Within GFN1-xTB (tight binding), ordered Si₀.₈₇₅Ge₀.₁₂₅ (P4̄3m, no. 215) (under biaxial strain of -2.4% in the (001) plane) is found to have an E_strain of 10.91 meV atom⁻¹ and an average in-plane stress (σxx + σyy)/2 (tensile > 0) of -3.350 GPa. Within SevenNet-0 (machine-learned potential), YHF (F4̄3m, no. 216) is found to have a ΔHf of -1.9 eV/atom. Within DFT (r2SCAN), MgPb₄S₃Se₂ (Cm, no. 8) is found to have a cell volume per atom of 26 A^3/atom. Within PET-OMAD-S (machine-learned potential), Hf2SnSiO8 (I-4m2) (+1.2% uniaxial strain along [110]) is found to have an E_strain of 0.688 meV atom⁻¹ and a uniaxial normal stress (compression negative) of 1.552 GPa. Within DFT-LDA, ordered AlSe₀.₅S₀.₅ (R3m, no. 160) is found to have a cell volume per atom of 22 A^3/atom. Measurements on unstrained GeNi2O4 (spinel, Fd-3m) find an ordered moment of 2.2 μB (for Ni, neutron diffraction). GeNi₂O₄ (I4̄2m, no. 121) (lattice parameters set to GeCu₂O₄ values) was studied in DFT (PBE), where its maximum local spin moment equals 0.056 μ_B. VTaNbC3 (C2/m) (C2/m order with 56% unlike pairs) was studied in AM05 (remark: doubtful: it includes the strain energy of another functional's geometry), where its ΔHf equals -0.6 eV/atom. Within SCAN, Cr2HfZrN4 (Cmmm) (-3% biaxial strain in the (001) plane) is found to have a net magnetic moment μ of 0.7 μB/atom. Hf₂V (P3̄m1, no. 164) ((0001) biaxial strain, ε∥ = +2%, ε⊥ = 0) was studied in DFT (PBE), where its calculated band gap Eg equals 0.0 eV. TaWCo₆ (P4/mmm, no. 123) (lattice parameters set to TaWRu₆ values) was studied in DFT (PBEsol), where its net magnetic moment μ equals 0.3 μB/atom. ScLuAl₂O₆ (P3̄m1, no. 164) was studied in DFT (PBE), where its C13 equals 143.3 GPa, its C33 equals 288.7 GPa, its C44 equals 132.2 GPa, its νH equals 0.281, its longitudinal acoustic velocity (polycrystalline average) equals 7.556 km/s and its shear sound speed (polycrystalline) equals 4.167 km/s. Experimentally, GaP0.5As0.5 (alloy, F-43m) has a smallest direct gap of 2.04 eV (polycrystal, 1e+17 carriers per cm³, 300 K, electroreflectance). Ga2PAs (Pmn21) (+2% biaxial strain in the (001) plane, other dimensions held) was studied in HSE06@PBE, where its calculated minimum direct band gap equals 1.513 eV. ordered Ge₀.₇₅Si₀.₂₅ (P4̄m2, no. 115) (under biaxial strain of -3% in the (100) plane) was studied in DFT-LDA, where its E_strain equals 22.87 meV atom⁻¹ and its average in-plane stress (σxx + σyy)/2 (tensile > 0) equals -5.763 GPa. Within DFT (PBE), a 2D sheet of ZrSnSe₄ (lattice parameters set to ZrSnS₄ values) is found to have an E_vac − EF of 5.6 eV. PbCdSnTe₃ (Cm, no. 8) (uniaxial [100] strain of +4.5%) was studied in DFT (PBE), where its E_strain equals 4.879 meV atom⁻¹ and its uniaxial normal stress (compression negative) equals 0.982 GPa. ordered GeS₀.₁₂₅Se₀.₅Te₀.₃₇₅ (Pm, no. 6) (uniaxial [010] strain of +4.5%) was studied in DFT (r2SCAN), where its hole conductivity effective mass (directional harmonic mean) equals 0.291 m_0. Within DFT (PBEsol), RbMnSb (P4/nmm, no. 129) (under biaxial strain of -1.5% in the (001) plane) is found to have a net magnetic moment μ of 0.0 μB/atom. Within GFN1-xTB (tight binding), BN (Fmm2, no. 42) (+2.4% strain along [100], no Poisson relaxation) is found to have an E_strain of 13.29 meV atom⁻¹ and a uniaxial normal stress (compression negative) of 18.66 GPa. A 2D sheet of ZrSnS₄ (biaxially strained in plane by +0.5%) was studied in DFT (PBE), where its EA equals 6.3 eV. ordered PtGe₀.₂₅Si₀.₇₅ (Pm, no. 6) (uniaxial [010] strain of -1%) was studied in DFT (PBE), where its cell volume per atom equals 16 A^3/atom. Pt₃NiAl₄ (R3, no. 146) was studied in DFT (r2SCAN), where its lowest ω_opt(Γ) (< 0 if imaginary) equals 99.09 1/cm. Within HSE06@PBE, SrPbO2 (R-3m) (at 4 GPa) is found to have a calculated minimum direct band gap of 2.685 eV. As measured, ZnS (sphalerite, F-43m) has a formation enthalpy of -206.9 kJ/mol, or -1.072 eV/atom (298 K). ZnS (P63/mmc) was studied in DFT (PBEsol), where its ΔHf equals -0.5 eV/atom. Within PET-OMat-S (machine-learned potential), ordered Ge₂.₅Si₀.₅N₄ (R3̄m, no. 166) is found to have a bulk modulus of 214 GPa.